Formula & Space group & Theory & Result \\
\hline
Na2MgSe2 & Ibam & r2SCAN+rVV10 & elastic constant (C44) 11.9 GPa; elastic constant (C55) 10.3 GPa; elastic constant (C66) 11.8 GPa \\
BaAu & Pnma & DFT (r2SCAN) & elastic constant (C44) 16.2 GPa; elastic constant (C55) 14.2 GPa; elastic constant (C66) 17.1 GPa \\
Sc3CoRuGa4 & P-6 & DFT (r2SCAN) & elastic constant (C11) 199 GPa; elastic constant (C12) 76.2 GPa; elastic constant (C13) 81.9 GPa; elastic constant (C33) 150 GPa; elastic constant (C44) 76.1 GPa \\
Sr3Mg2Sn4 & C2/m & DFT (r2SCAN) & elastic constant (C11) 57.0 GPa; elastic constant (C12) 31.0 GPa; elastic constant (C13) 16.7 GPa; elastic constant (C22) 84.5 GPa; elastic constant (C23) 13.9 GPa; elastic constant (C33) 85.8 GPa \\